Calculated properties

At the r2SCAN+rVV10 level, monoclinic (P21/c) HfO2 with Ba on 6.25% of the cation sites and W on 6.25% of the cation sites (stress-free, one quasi-random Hf28Ba2W2O64 cell) shows an effective coordination number of Ba of 6.5, a mean bond length of Ba of 2.497 Å, an effective coordination number of Hf of 6.3, a mean bond length of Hf of 2.116 Å, an effective coordination number of W of 5.5 and a mean bond length of W of 1.912 Å.
According to r2SCAN+rVV10, polar orthorhombic (Pca21) Hf0.5Zr0.5O2 with Ba on 6.25% of the cation sites and compensating vacancies on 3.12% of the O sites ((001) film at 0% biaxial strain, one quasi-random Hf15Zr15Ba2O62 cell) has an effective coordination number of Ba of 6.8, a mean bond length of Ba of 2.607 Å, an effective coordination number of Hf of 6.6, a mean bond length of Hf of 2.127 Å, an effective coordination number of Zr of 6.4 and a mean bond length of Zr of 2.138 Å.